Calculated properties

HSE06@PBE run on Ga2InN3 in #164 finished: calculated energy band gap = 1.3 eV
DFT-PBE run on TiSiO4 in C2, +0.5% biaxial strain in the (100) plane finished: mean atomic volume = 19 Å³/atom